Simulation summary

At the rev-vdW-DF2 level, the band of the bend of OH bonded to two Hf and Mo (the higher in wavenumber of 2 such; one mode per cell) at the reacting site after the step Mo(CO)6 → Mo(CO)5* + CO on HfO2(-111) (monoclinic, hydroxylated, terminal OH 2.3/nm², bridging OH 2.3/nm²) (supercell cross-section 1.3 nm²) (remark: such values missed their lab check in r2SCAN+rVV10; the product may have lower forms) shows a wave number (harmonic) of 1238 1/cm.
At the DFT-r2SCAN level, the complex formed by substitutional Pd and a H interstitial defect in elemental silicon (charge -1, C1 but nearly Cs symmetry, local vibrational mode: the only one, mainly a stretch of Pd-H) (remark: the structure may be metastable in r2SCAN; the ground state's spin is unsure) shows a wave number within the harmonic approximation of 1844 1/cm, an ω_harm (64-site cell, 1 k-point) of 1844 1/cm and a harmonic frequency with the defect's H replaced by D of 1309 1/cm.
At the DFT-r2SCAN level, the complex formed by N on the O site and an In-site vacancy in indium gallium zinc oxide [P2/m] (Ga and Zn ordered in rows, charge +2, C1 symmetry, local vibrational mode: the 2nd highest of 3, an asymmetric O-N-O stretch) (remark: its lab check passed, but had no case like this) shows a wave number within the harmonic approximation of 1178 1/cm and a ν̃_harm (¹⁴N → ¹⁵N at the defect's N) of 1153 1/cm.
According to rev-vdW-DF2, the band of the scissor of NH2 bonded to Si (5 modes per cell) on amorphous Si3N4 with surface NH2 (4.3 nm⁻²) and NH (4.3 nm⁻²) (supercell cross-section 1.2 nm²) (remark: such values missed their lab check in r2SCAN+rVV10; one small patch, and a learned potential made the glass) has an intensity-weighted average harmonic wavenumber of 1508 1/cm.
At the DFT-PBEsol level, the band of the symmetric N-C stretch of CH3 bonded to N (mixed with the rock of CH3 bonded to N; one mode per cell) at the reacting site after the step SiMe3(NMe2) → SiMe3* + NMe2* on bare AlN(10-10) (0.9 nm² cell) (remark: the product may have lower forms) shows a wave number (harmonic) of 969 1/cm.
At the RPBE at r2SCAN's lattice level, B on the Si site in α-quartz silicon(IV) oxide [P3221] (charge -1, C2 symmetry, local vibrational mode: the 2nd highest of 2, in a phonon gap) (remark: its lab check passed, but had no case like this; may lie within the host's longitudinal optical band) shows a wave number within the harmonic approximation of 866 1/cm.
According to RPBE at r2SCAN's lattice, the complex formed by Al on the Zr site and a H interstitial defect in baddeleyite (zirconium(IV) oxide) (charge -2, C1 symmetry, local vibrational mode: the 2nd highest of 3) has an ω_harm (72-site cell, 1 k-point) of 1307 1/cm.
At the DFT-PBEsol level, the band of the bend of OH bonded to two Al (the 4th highest in wavenumber of 4 such; one mode per cell) at the reacting site after the step O-H* + MoOCl4 → O-MoOCl3* + HCl on hydroxylated α-Al2O3(0001) surface with 15.3 bridging OH groups per nm² (supercell cross-section 1.4 nm²) (remark: such values missed their lab check in r2SCAN+rVV10; the product may have lower forms; less sure, as it couples to atoms that were held) shows a wave number (harmonic) of 765 1/cm.